formula  symmetry  system  method  remark  result
gas-phase reaction MoO2Br2 + Si(OSiH3)3 → MoO2Br + SiBr(OSiH3)3  -  second reactant: a molecular model of an E′ centre, which is a threefold Si with an unpaired electron; surface modeled: silica  PW6B95-D3(BJ)//ωB97X-D3(BJ)  not checked against measurements; part of the path wasn't followed, so the barrier may be higher  transition-state enthalpy at 298 K (relative to the separated reactants, doublet path) -31.7 kJ/mol
Mg3Pd  P63/mmc  r2SCAN structure  r²SCAN + Boltzmann transport with a constant mean free path  this method missed its lab check; the bands' parts of the mean Hall coefficient nearly cancel, so unequal scattering could change even its sign  1/(e·abs(mean RH)) at 295 K 84.0 ×10²² cm⁻³; μ_Hall/ℓ (T = 295 K, MFP ℓ in nm) 0.0763 cm²/(V s)
orthorhombic Sb2Se3  Pnma  H on Se's site, on the 4c site with 3 Sb neighbours at a mean 2.87 Å  r²SCAN+rVV10  -  nearest-neighbor H-Sb distance (charge state +1) 1.75 angstrom; displacement of H from the lattice site in charge state +1 0.88 angstrom; nearest-neighbor H-Sb distance (charge state -1) 1.75 angstrom; displacement of H from the lattice site in charge state -1 1.21 angstrom
gas-phase EI fragmentation CrH₂ + e⁻ → [CrH]⁺ + H + 2e⁻  -  -  ωB97M-V//ωB97X-D3(BJ)  not checked against measurements  thermodynamic threshold energy at 0 K 9.67 eV
P2O5-SiO2 glass with an atomic ratio Si:P of 8:1 (model composition Si₃₂P₄O₇₄)  -  one Ar atom, static structure, most stable location in one simulation box, center-to-nearest-atom distance in undisturbed glass: 3.31 Å, shortest contact: Ar···O 3.32 Å  r²SCAN+rVV10  the glass is a bond-switching model  Ar Bader charge 0.00 e; greatest distance moved by any atom of the glass 0.01 angstrom; strain energy stored in the glass 0.00 eV
amorphous InGaZnO₄  -  In atom (bonded to 6 O at 2.12 to 2.27 Å), defect-free, melt-quenched sample 8  LAK on r²SCAN geometries  such values missed their lab check, which had only other elements; a learned potential made the glass  C_Q(¹¹⁵In) -166 MHz
a free-standing (100) film of 5 cation layers cut from monoclinic (P21/c) Hf0.5Zr0.5O2  -  Hf and Zr in alternate planes, bare  one-shot HSE06 on r²SCAN+rVV10 orbitals and geometries  not checked against measurements; the k-mesh can miss a band edge  surface ionization potential on the side where the vacuum level lies higher 8.22 eV; ionization energy of the surface with the lower vacuum level 7.99 eV; electron affinity (E_vac − EC), higher-E_vac face 3.00 eV; electron affinity Eea of the termination with the lower vacuum energy 2.77 eV; calculated electronic band gap (counting any surface states) 5.2 eV
monoclinic ZrO₂  -  germanium-oxygen pair (Ge_Zr–Oᵢ), +2 charge state, on the oxygen site with 3 zirconium neighbors between 2.05 and 2.16 Å  r2SCAN meta-GGA  such values missed their lab check, which had only other elements  Zr 3d EB(defective) − EB(pristine) in the initial-state picture for an atom 2.1 Å from the defect centre 0.59 eV; Zr 3d EB(defective) − EB(pristine) in the initial-state picture for an atom 2.2 Å from the defect centre 0.79 eV; Zr 3d EB(defective) − EB(pristine) in the initial-state picture for an atom 3.6 Å from the defect centre 0.60 eV; Zr 3d EB(defective) − EB(pristine) in the initial-state picture for an atom 4.0 Å from the defect centre 0.49 eV